First-principles data

Q: What does RPBE at r2SCAN's lattice give for a H_{i} center in wurtzite GaN [#186] (charge +1, C3v symmetry)?
A: The bond length H-N (at the defect) is 1.013 Å.